First-principles data

formula & space group & case & theory & remark & result \\
\hline
intermetallic Mg$_{4}$IrCu & I422, tetragonal & - & r2SCAN & - & lattice constant a 6.334 Å; lattice constant c 5.374 Å; density 5.437 g/cm³; mean distance to the nearest neighbour 2.690 Å; shortest distance from Mg to its first shell of neighbours 2.691 Å; longest distance from Mg to its first shell of neighbours 3.503 Å \\
hcp Ru & P63/mmc & - & PBEsol & without LO-TO splitting & highest zone-center phonon frequency 264 cm⁻¹ \\
SbTe$_{2}$ & C2/m, monoclinic & - & BEEF-vdW & - & density of states within about 0.2 eV of the Fermi level 0.484 states/eV per atom \\
BaSr2Hf3O9 & P4/mmm & - & HSE06 & - & formation energy -3.43 eV per atom \\
CdSnS$_{2}$ (cadmium tin sulfide) & P4/mmm, tetragonal & - & HSE06 & - & density of states within about 0.4 eV of the Fermi level 0.122 states/eV per atom \\
GaInPSb & Pmn2$_{1}$, orthorhombic & - & AM05 & - & density of states within about 0.2 eV of the Fermi level 0.022 states/eV per atom \\
Co$_{5}$Al$_{4}$Ge (cobalt aluminum germanide) & P4/mmm, tetragonal & -0.5% uniaxial strain along [001] & r²SCAN+rVV10 & - & net magnetic moment 0.18 μB per atom \\
ordered MgS$_{0.8}$Te$_{0.2}$ & I$\bar{4}$m2, tetragonal & +1.5% biaxial strain in the (001) plane & HSE06 & - & lattice constant a 4.198 Å; lattice constant c 28.11 Å; density 2.530 g/cm³; mean distance to the nearest neighbour 2.503 Å; shortest distance from Te to its first shell of neighbours 2.738 Å; longest distance from Te to its first shell of neighbours 2.738 Å \\
Ga$_{4}$In$_{2}$N$_{4}$PSb & Cm, monoclinic & - & PBEsol & - & density of states within about 0.4 eV of the Fermi level 0.201 states/eV per atom; shear modulus (Hill average) 48.69 GPa; Young's modulus (Hill average) 127.1 GPa; highest zone-centre vibration of the computed cell 654.2 cm⁻¹; Poisson's ratio (Hill average) 0.305; longitudinal speed of sound in a polycrystal 5.278 km/s \\
FeRhCoSi (iron rhodium cobalt silicide) & F$\bar{4}$3m, cubic & - & PBEsol & - & volume 11.8 Å³ per atom \\
Cu$_{2}$GeP$_{4}$Sn & I$\bar{4}$, tetragonal & - & r2SCAN & - & lowest optical phonon at the zone centre (negative if imaginary) 98.74 cm⁻¹ \\
Al$_{3}$NP$_{2}$ & P3m1, trigonal & -3% biaxial strain in the (0001) plane, other dimensions held & HSE06 & - & theoretical band gap 0.80 eV \\
Ca$_{3}$Se$_{2}$Te & P$\bar{3}$m1, trigonal & at 1 GPa & r2SCAN & - & lowest optical phonon at the zone centre (negative if imaginary) 85.67 cm⁻¹; mean lattice thermal conductivity at 300 K 7.664 W/(m K); lattice thermal conductivity across the c axis at 300 K 7.627 W/(m K); lattice thermal conductivity along the c axis at 300 K 7.738 W/(m K); mean lattice thermal conductivity at 300 K with a single isotope of each element 8.075 W/(m K) \\
AsPSb$_{2}$Sc$_{4}$ & P2/m, monoclinic & - & r2SCAN & - & volume 22.4 Å³ per atom \\
Au$_{2}$S$_{3}$Si & Cmc2$_{1}$, orthorhombic & - & rVV10 & - & hole mass (harmonic mean over directions) 0.636 m_e; shear modulus (Hill average) 12.87 GPa; Young's modulus (Hill average) 33.26 GPa; Poisson's ratio (Hill average) 0.292 \\
BaPb$_{2}$S$_{3}$ (barium lead sulfide) & Immm, orthorhombic & - & r2SCAN & doubtful & hole mass (harmonic mean over directions) 0.370 m_e \\